[RPBE] PtAl₂ in Fm3̄m, No. 225, fluorite-type structure, in tension along [221], other stresses relaxed (remark: the same calculation in r2SCAN missed its lab check; in r2SCAN an instability sets in before the peak): ideal tensile strength σ_ideal at the first Cauchy stress maximum = 16.6 GPa
[RPBE] FeAl in Pm-3m, in tension along [100], other stresses relaxed (remark: the same calculation in r2SCAN missed its lab check; in r2SCAN an instability sets in before the peak): ideal tensile strength σ_ideal at the first Cauchy stress maximum = 16.1 GPa
[r2SCAN] SnO₂ in P4₂/mnm, No. 136, rutile-type structure, in tension along [110], other stresses relaxed (remark: this method missed its lab check; in r2SCAN an instability sets in before the peak): ideal tensile strength σ_ideal at the first Cauchy stress maximum = 26.6 GPa, ideal strength normalized by Young's modulus = 0.074
[RPBE] defect-free CsCl-type NiAl, pulled normal to (112) at 0 K with the lateral lattice held and no shear, in its smallest cell, which allows no slip (remark: not checked against measurements): ideal strength in tension, taken as the highest normal stress = 23.6 GPa
[PBEsol] Ru in Fm3̄m, No. 225, under a constant hydrostatic pressure of 4 GPa, in tension along [111], other stresses relaxed, stress and strain counted from the hydrostatic state (remark: not checked against measurements; in r2SCAN an instability sets in before the peak): ideal tensile strength σ_ideal at the first Cauchy stress maximum = 57.9 GPa, engineering strain at the peak of the tensile stress–strain curve = 20 %
[r2SCAN] Mo in Im3̄m, No. 229, ordered alloy with Pb substituting for 1 of 16 Mo atoms, neutral Mo15Pb cell of symmetry Pm-3m, in tension along [100], other stresses relaxed (remark: not checked against measurements; earlier instabilities weren't tested): ideal tensile strength σ_ideal at the first Cauchy stress maximum = 22.1 GPa, engineering strain at the peak of the tensile stress–strain curve = 12.5 %, relative change in theoretical tensile strength σth vs. the pure host = -30.0 %